a-InGaZnO4 (low density, 4.75 g/cc), H atom (of a hydroxyl; nearest O at 0.975 and 1.91 Å; its O has Ga at 1.83 Å (which has 4 O), Zn at 2.01 Å (4 O)) at interstitial H (charge -1; as a hydroxyl; nearest metals Ga at 2.3 Å, Zn at 2.4 Å, In at 2.6 Å, Zn at 2.9 Å and In at 3.0 Å) by r2SCAN meta-GGA (remark: such values missed their lab check, which had only other elements; a learned potential made the glass; metals trap two of the electrons, and in HSE06 such forms are almost never as stable as charge +1) -> ²H quadrupole coupling constant C_Q 0.265 MHz, electric field gradient asymmetry parameter 0.05